DFT results

Q: What does ωB97M-V//ωB97X-D3(BJ) give for the gas-phase dissociative electron attachment e⁻ + CF3CH=CF2 → CF2=CH + CF3⁻ (parent molecule: 1,1,3,3,3-pentafluoropropene) (remark: not checked against measurements)?
A: The thermodynamic threshold energy at 0 K is 3.00 eV.

Q: What does r²SCAN-D4//ωB97X-D3(BJ) give for the gas-phase ion-pair formation e⁻ + SiMe(vinyl) → Si(vinyl)⁺ + CH3⁻ + e⁻ (remark: not checked against measurements)?
A: The thermodynamic threshold energy at 0 K is 9.93 eV.

Q: What does r²SCAN-D4//ωB97X-D3(BJ) give for the gas-phase dissociative electron attachment e⁻ + RhCp2 → RhCp⁻ + Cp (remark: not checked against measurements)?
A: The thermodynamic threshold energy at 0 K is 3.06 eV.

Q: What does CCSD(T)//ωB97X-D3(BJ) give for the gas-phase dissociative electron attachment e⁻ + GaEtCl2 → GaEtCl + Cl⁻ (remark: not checked against measurements)?
A: The thermodynamic threshold energy at 0 K is 0.87 eV.

Task: estimate the r²SCAN-D4//ωB97X-D3(BJ) result for the gas-phase ion-pair formation e⁻ + 1-C4H8 → CH3CHCHCH2⁺ + H⁻ + e⁻ (parent molecule: 1-butene) (remark: not checked against measurements).
Answer: thermodynamic threshold energy at 0 K 10.09 eV

Task: estimate the r²SCAN-D4//ωB97X-D3(BJ) result for the gas-phase dissociative ionization e⁻ + n-C3F7 → CF3CF2CF⁺ (rearranged) + F + 2 e⁻ (parent molecule: heptafluoropropyl radical) (remark: not checked against measurements).
Answer: thermodynamic threshold energy at 0 K 13.56 eV

Q: What does PBE0-D3(BJ)//ωB97X-D3(BJ) give for the gas-phase dissociative ionization e⁻ + MnCl(CO)4 → Mn(CO)4⁺ + Cl + 2 e⁻ (remark: not checked against measurements; a ground state's spin is unsure)?
A: The thermodynamic threshold energy at 0 K is 10.77 eV.

Q: What does ωB97M-V//ωB97X-D3(BJ) give for the gas-phase dissociative ionization e⁻ + Mo(NtBu)2(NH2)2 → Mo(NtBu)(NH2)2⁺ + NtBu + 2 e⁻ (remark: not checked against measurements)?
A: The thermodynamic threshold energy at 0 K is 10.86 eV.

Q: What does B2GP-PLYP-D3(BJ)//ωB97X-D3(BJ) give for the gas-phase dissociative ionization e⁻ + BH(OEt) → B(OEt)⁺ + H + 2 e⁻ (remark: not checked against measurements)?
A: The thermodynamic threshold energy at 0 K is 11.00 eV.

Q: What does ωB97M-V//ωB97X-D3(BJ) give for the capture of a free electron by vapor-phase SnH2(NH2)2 with dissociation to SnH2(NH2)⁻ + NH2 (remark: not checked against measurements)?
A: The thermodynamic threshold energy at 0 K is 1.36 eV.

Q: What does CCSD(T)//ωB97X-D3(BJ) give for the gas-phase dissociative electron attachment e⁻ + AgMe → Ag + CH3⁻ (remark: not checked against measurements)?
A: The thermodynamic threshold energy at 0 K is 1.80 eV.

Q: What does ωB97M-V//ωB97X-D3(BJ) give for the gas-phase dissociative ionization e⁻ + HfMe(OMe) → HfMe⁺ + OCH3 + 2 e⁻ (remark: not checked against measurements; spin-contaminated)?
A: The thermodynamic threshold energy at 0 K is 11.48 eV.